First-principles data

GGA-PBEsol gives interstitial Mg in 3C-SiC (F-43m) (in the lowest form on its migration path) (remark: not checked against measurements) an Ω_rel for q = +2 with EF at the valence-band maximum of 13.6 Å³ and a relaxation volume in charge state +2 with the Fermi level at the conduction band minimum of 12.3 Å³.
HSE gives C on O's site next to a vacancy of O in monoclinic HfO2 (P21/c) (in its lowest form at each charge) (remark: not checked against measurements) an Ω_rel for q = -1 with EF at the valence-band maximum of 4.7 Å³ and a relaxation volume in charge state -1 with the Fermi level at the conduction band minimum of 4.7 Å³.